1. amorphous AlOF (a-AlOF), ligand transfer F* + CCl4 → Cl* + CFCl3, which hands Cl to a top Al atom (originally bonded to 4 F and 2 O), 1.39 nm² cell: r2SCAN+rVV10 (remark: this method missed its lab check on barriers; a higher saddle may lie on the way; includes a rearrangement after desorption; one site of one small amorphous model; the starting site has a lower form) overall activation barrier including product desorption (maximum energy increase from any state to a subsequent one) 1.11 eV
2. OH- and H-passivated Si(100)-2×1 with one of each per dimer, lined up on opposite sides of the dimer row, reaction O-H* + Zr(NMe2)4 → O-Zr(NMe2)3* + HNMe2 (first ligand exchange), 1.18 nm² cell: rev-vdW-DF2//r2SCAN+rVV10 (remark: r2SCAN+rVV10 missed its lab check on barriers; no saddle was found; other bonds change too; the barrier from the intact adsorbed state is unknown) overall E_a (max. rise from any state to a later state, incl. desorption) 1.21 eV
3. outward diffusion of B at the Cu(110) surface, 1.8 B atoms/nm², from its most stable site up to 2.15 Å deep to that on the surface: r2SCAN+rVV10 on rescaled rev-vdW-DF2 geometries (remark: not checked against measurements; a host atom moved far off its site; the saddle leads to a state with a displaced host atom) overall activation barrier E_a (not ZPE-corrected) 0.22 eV
4. non-crystalline Ta2O5 with 4.7 surface OH per nm², reaction O-H* + Zr(NEtMe)4 → O-Zr(NEtMe)3* + HNEtMe (first ligand exchange), 1.27 nm² cell: ωB97M-V//r2SCAN+rVV10 (remark: r2SCAN+rVV10 missed its lab check on barriers; no saddle was found; one patch of a glass that a learned potential made; the path ends above the lowest product, and the step's own rise may be far lower) effective energy barrier including the desorption step (largest climb from any state to any later state) 1.16 eV
5. hydroxylated (-111) surface of monoclinic HfO2, bearing 2.3 terminal and 2.3 bridging OH groups per square nanometre, reaction CoCp(CO)2 → Co(C5H5)(CO)* + CO (neutral ligand's displacement), 1.31 nm² cell: RPBE//r2SCAN+rVV10 (remark: not checked against measurements; a spin crossing wasn't calculated; the barrier may be largely the molecule's release from another site) effective energy barrier including the desorption step (largest climb from any state to any later state) 1.85 eV
6. α-AlF3(01-12) at its sixfold site, ligand transfer F* + BCl3 → Cl* + BFCl2, which hands Cl to a top Al atom (originally bonded to 6 F), 1.92 nm² cell: RPBE//r2SCAN+rVV10 (remark: r2SCAN+rVV10 missed its lab check on barriers; a lower path may exist; a more strongly bound state lies off this path) overall activation barrier including product desorption (maximum energy increase from any state to a subsequent one) 0.95 eV
7. near-surface diffusion of O deeper into Si/Ti-terminated Ti5Si3(0001), the most weakly bound atom of an adsorbed layer of 4.2 O atoms/nm² (2 per cell), with the others left on the surface, from its most stable site on the surface to that up to 2.15 Å deep: BEEF-vdW on rescaled rev-vdW-DF2 geometries (remark: not checked against measurements; the saddle leads to a state with another adatom moved) overall activation barrier E_a (not ZPE-corrected) 1.24 eV
8. outward diffusion of O at the Ti(0001) surface, 1.9 O atoms/nm², from its most stable site up to 2.15 Å deep to that on the surface: r2SCAN+rVV10 on rescaled rev-vdW-DF2 geometries (remark: the same calculation in rev-vdW-DF2 missed its lab check; magnetic, but relaxed without spin) overall activation barrier E_a (not ZPE-corrected) 0.93 eV
9. outward diffusion of fluorine at the Si-terminated hexagonal MoSi2(10-11) surface, the most weakly bound atom of an adsorbed layer of 9.8 F atoms/nm² (7 per cell), with the others left on the surface, from its most stable site 2.15 to 4.3 Å deep to that up to 2.15 Å deep: RPBE on rescaled rev-vdW-DF2 geometries (remark: not checked against measurements; metastable, as a structure with a displaced host atom lies lower) overall activation barrier E_a (not ZPE-corrected) 0.52 eV
10. outward N diffusion at stepped Ru(10-15), the most weakly bound atom of an adsorbed layer of 9.9 N atoms/nm² (10 per cell), with the others left on the surface, from its most stable site up to 2.15 Å deep to that on the surface: BEEF-vdW on rescaled rev-vdW-DF2 geometries (remark: not checked against measurements; the saddle leads to a state with another adatom moved) overall activation barrier E_a (not ZPE-corrected) 1.41 eV
11. (0001) facet of LaF3, ligand transfer F* + SiFCl3 → Cl* + SiF2Cl2, which hands Cl to a top La atom (originally bonded to 9 F), 1.33 nm² cell: HSE06-D3(BJ)//r2SCAN+rVV10 (remark: r2SCAN+rVV10 missed its lab check on barriers; a lower path may exist; a more strongly bound state lies off this path; other bonds change too) overall activation barrier including product desorption (maximum energy increase from any state to a subsequent one) 0.50 eV
12. fluorinated (0001)-oriented alpha-phase Al2O3, fluorine areal density 10.2×10¹⁴ cm⁻², ligand transfer F* + SiCl2(CH3)2 → Cl* + SiFCl(CH3)2, which hands Cl to a top Al atom (originally bonded to 2 O and 2 F), 1.37 nm² cell: r2SCAN+rVV10 (remark: this method missed its lab check on barriers; a more strongly bound state lies off this path; the starting site has a lower form) overall activation barrier including product desorption (maximum energy increase from any state to a subsequent one) 0.53 eV
13. (100) facet of HfF4, ligand transfer F* + HCOOH → HCOO* + HF, which hands HCOO to a top Hf atom (originally bonded to 6 F), 1.52 nm² cell: ωB97M-V//r2SCAN+rVV10 (remark: r2SCAN+rVV10 missed its lab check on barriers; the product has a lower form) overall activation barrier including product desorption (maximum energy increase from any state to a subsequent one) 1.70 eV
14. H-passivated Ge(100)-(2×1), each dimer atom bonded to one H, reaction Ge-H* + Hf(NEtMe)4 → Ge-NEtMe* + HfH(NEtMe)3 (ligand's swap with surface hydrogen), 1.28 nm² cell: r2SCAN+rVV10 (remark: not checked against measurements) effective energy barrier including the desorption step (largest climb from any state to any later state) 1.64 eV
15. β-Si3N4(0001) with a mixed termination of 6.0 NH2 nm⁻² and 6.0 NH nm⁻², etch step (*N)2(*NH)SiCl + HCl(g) + H2O(g) → (*N)(*NH)SiCl2 + *NH + H2O(g) (HCl breaking the Si-N back bond (to *N), with H2O as the proton's relay), 1.50 nm² cell: HSE06-D3(BJ)//r2SCAN+rVV10 with a ωB97M-V cluster correction (remark: r2SCAN+rVV10 missed its lab check on barriers; a better way to the gas may need less; a higher saddle may lie on the way; a proton is already shared or passed in the adsorbed state) overall E_a (max. rise from any state to a later one, incl. desorption) 3.68 eV
16. bare bixbyite In2O3(111), etch step *OH + *OH → *O + H2O(g) (H2O forming from OH and a neighbouring OH; once the site has reacted with 2 HF), 1.78 nm² cell: r2SCAN+rVV10 (remark: not checked against measurements; a better way to the gas may need less; the initial surface may have a lower form) overall E_a (max. rise from any state to a later one, incl. desorption) 2.84 eV